Computed values

| compound | space group | system | theory | remark | work function Φ [eV] |
|---|---|---|---|---|---|
| ReSeTe(110) | F-43m | film 9.0 angstroms in thickness | DFT-r2SCAN | - | 5.00 |
| Mg4PdBi | - | (001)-oriented slab, ≈10-Å-thick layer with the outermost Mg substituted by In, indices in the ordered crystal's lattice basis | HISS+SOC | - | 3.93 |
| MgNi4P2(11-20) | R-3m | film 7.5 angstroms in thickness | DFT-HSE06 | - | 4.46 |
| Ba3Sr2In4 | P-3m1 | (10-11) surface, 18.4 Å film | optPBE-vdW | - | 2.62 |
| B19′ NiTi(001) | - | film 13.9 angstroms in thickness | DFT (LDA) | - | 4.13 |
| AuIn8Bi2 | - | (100)-oriented slab, ≈8-Å-thick layer with the outermost In substituted by Ga, indices in the ordered crystal's lattice basis | DFT (LDA) | - | 4.18 |
| Co3Si | - | (100)-oriented slab, thickness: approx. 8 Å | DFT-PBEsol | - | 5.02 |
| NiCu6 | C2/m | (001) surface, 15.0 Å film | DFT-PBEsol | - | 4.62 |
| Ni3Cu(110) | P4/mmm | film 7.0 angstroms in thickness | r²SCAN+rVV10 | - | 4.92 |
| Ta8Rh | I4/mmm | (100) surface, 9.7 Å film | DFT (LDA) | - | 3.62 |
| CrB-type YSi(001) | - | film 11.4 angstroms in thickness | DFT-PBEsol | - | 3.25 |
| BSi2P(110) | I-42d | film 8.8 angstroms in thickness | DFT-PBEsol | - | 4.76 |
| NbRhAu(110) | I4mm | film 11.9 angstroms in thickness | WC | - | 5.02 |
| Sr2Pt2Pd2P3(100) | I-4m2 | film 4.2 angstroms in thickness | DFT-r2SCAN | - | 3.85 |
| LaRhNiSnAs(100) | P4/nmm | film 8.6 angstroms in thickness | DFT-r2SCAN | - | 4.02 |
| LaY5As6 | C2/m | (010) surface, 18.5 Å film | DFT-HSE06 | - | 4.00 |
| RuCoNi2(11-20) | P-6m2 | film 3.8 angstroms in thickness | HISS | doubtful: the run may have ended in a false, metastable or unconverged electronic or spin state | 4.15 |
| La3ZnN | - | (11-20)-oriented slab, with a thickness of about 11 Å, orientation given in the ordered crystal's own axes | SG4 | - | 2.09 |
| RuRh2Pt(100) | I-4m2 | film 9.5 angstroms in thickness | HSE03 | - | 5.26 |
| Ti2Al(001) | Pnma | film 12.6 angstroms in thickness | DFT (LDA) | - | 3.51 |
| CrPtNi3 | C2/m | (010) surface, 7.2 Å film | DFT-PBEsol | - | 5.03 |
| GeSbTe3 | R3m | sheet, 3 layers | r²SCAN-L | doubtful | 4.88 |
| CuSn2 | - | (001)-oriented slab, around 12 angstroms thick, outermost tin swapped out for antimony | DFT (LDA) | doubtful | 4.62 |
| NaCdAs(001) | Pnma | film 16.0 angstroms in thickness | optB86b-vdW | - | 3.44 |
| Sc3ZnAl3Si2(10-10) | P-62m | film 11.6 angstroms in thickness | HISS | - | 3.27 |
| Zr2AsN(110) | P4/mmm | film 5.0 angstroms in thickness | DFT-r2SCAN | - | 3.76 |
| Mn4Fe2PtNi3 | P4mm | (110) surface, 6.0 Å film | DFT-HSE06 | doubtful | 4.40 |
| Zr2Ta3Ge4(010) | P21/c | film 3.5 angstroms in thickness | r²SCAN+SOC | - | 4.10 |
| Ca2Pd2Ga(010) | C2/c | film 5.6 angstroms in thickness | DFT-PBEsol | - | 3.19 |
| Mg4AgCu | I422 | (100) surface, 9.7 Å film | DFT-r2SCAN | - | 3.54 |
| USiSe(100) | I4/mmm | film 3.9 angstroms in thickness | DFT-PBEsol | - | 4.71 |
| YScSi(100) | I4/mmm | film 8.3 angstroms in thickness | DFT-r2SCAN | - | 3.28 |